Simulation summary

- gas-phase dissociative ionization e⁻ + Si(OtBu) → Si⁺ + OtBu + 2 e⁻: ωB97M-V//ωB97X-D3(BJ) (remark: not checked against measurements) thermochemical threshold energy at 0 K 12.52 eV
- polar orthorhombic (Pca21) ZrO2 with Pb on 9.38% of the cation sites and compensating vacancies on 4.69% of the O sites, stress-free, one quasi-random Zr29Pb3O61 cell, uniform polarization reversal with oxygen crossing the cation planes, through Pbcm: r2SCAN meta-GGA (remark: the same calculation in r2SCAN+rVV10 missed its lab check; real films switch at far lower fields) intrinsic coercive field from the path's steepest slope (forward) 13.7 MV/cm, intrinsic coercive field from the path's steepest slope (backward) 14.4 MV/cm
- gas-phase conversion of MoCl5 to Mo(SiH3)Cl4 via silylation by SiH4 with release of HCl: ωB97M-V//ωB97X-D3(BJ) (remark: not checked against measurements) reaction enthalpy at 298 K 19.3 kJ/mol, Gibbs energy of reaction at 100 °C and 1 bar 14.2 kJ/mol, Gibbs energy of reaction at 200 °C and 1 bar 13.0 kJ/mol, Gibbs energy of reaction at 300 °C and 1 bar 11.7 kJ/mol, Gibbs energy of reaction at 400 °C and 1 bar 10.3 kJ/mol
- Cu(111) + adatom, reaction Cu* + 2 HCOOH(g) → Cu(HCOO)2(g) + H2(g) at the added Cu atom (originally bonded to 3 Cu), cell area 1.37 nm²: rev-vdW-DF2//r2SCAN+rVV10 (remark: not checked against measurements) overall reaction energy per atom removed 0.95 eV
- F on O's site in amorphous In-Ga-Zn oxide (In:Ga:Zn = 3:2:1), charge +1, as a fluoride ion, with F bonded to Ga at 1.92 Å, In at 2.39 Å, In at 2.42 Å: r2SCAN meta-GGA (remark: a learned potential made the glass) highest harmonic wavenumber of the defect's atoms, with the host held 405 cm-1, Bader charge of that F -0.81 e
- gas-phase dissociation Ir(hfac)(C2H4) → Ir(C2H4) + hfac, hfac: hexafluoroacetylacetonato: B2GP-PLYP-D3(BJ)//ωB97X-D3(BJ) (remark: not checked against measurements) bond dissociation energy at 0 K 4.12 eV
- gas-phase reaction Ir(thd)(CO)2 + NH3 → Ir(NH2)(CO)2 + Hthd, thd: 2,2,6,6-tetramethyl-3,5-heptanedionato: ωB97M-V//PBE0-D3(BJ) (remark: not checked against measurements) reaction enthalpy at 298 K 137.6 kJ/mol, Gibbs energy of reaction at 298 K and 1 bar 122 kJ/mol, Gibbs energy of reaction at 500 K and 1 bar 110 kJ/mol, Gibbs energy of reaction at 700 K and 1 bar 98 kJ/mol
- substitutional Fe on the W site next to Se vacancy in freestanding 2H-WSe2 monolayer: rev-vdW-DF2 (remark: its spin or shape changed in this method; such values missed their lab check) transition level above valence band (+1/0) -0.03 eV, transition level below conduction band (+1/0) 1.63 eV, transition level relative to the vacuum level (+1/0) -5.34 eV, transition level above valence band (0/-1) 1.26 eV, transition level below conduction band (0/-1) 0.34 eV, transition level relative to the vacuum level (0/-1) -4.05 eV
- SiMe3(NHSiMe3) adsorbed on bare α-quartz SiO2(0001), closed by siloxane bridges, coverage 0.70 per nm², intact: r2SCAN+rVV10 shortest nonbonded distance from adsorbate H to surface Si 3.01 Å
- GaN, Mn atom occupying a Ga lattice site next to a Ga-site vacancy, μ_tot(q = +1) = 4 μB, μ_tot(q = 0) = 5 μB: HISS (remark: the spin is unsure; this method missed its lab check) transition level above valence band (+1/0) 0.85 eV, transition level below conduction band (+1/0) 3.21 eV
- surface reaction RhF6(ads) + SiH3(ads) → RhF5(ads) + SiH3F(ads) on the Si-terminated (011) surface of MnP-type RhSi (lattice parameters b < a < c): r2SCAN+rVV10//rev-vdW-DF2 (remark: the same calculation in rev-vdW-DF2 missed its lab check; only an estimate, as no saddle converged) activation barrier from the separately adsorbed reactants 0.74 eV
- Al/Ni-terminated (110) face of NiAl with one carbon atom substituted at a top-layer aluminum site, C shifts off the site during geometry optimization: rev-vdW-DF2 (remark: this method missed its lab check on pure metals) substitution energy (C taken from gaseous CH4 minus 2 H2, Al returned to solid Al) 4.54 eV